- bare W(110), reaction Mo(CO)6 → Mo(CO)5* + CO* at a full inhibitor layer of butylamine (bound by BuNH2 → C4H10N* + ½ H2; 6.1 per nm²), less one molecule per cell,, 1.48 nm² cell: r²SCAN+rVV10 (remark: the inhibitors move aside, over an unknown barrier) length of the reacting Mo–C bond in the transition-state structure 3.32 angstrom, length of the reacting Mo–W bond in the transition-state structure 3.11 angstrom, length of the reacting C–W bond in the transition-state structure 2.01 angstrom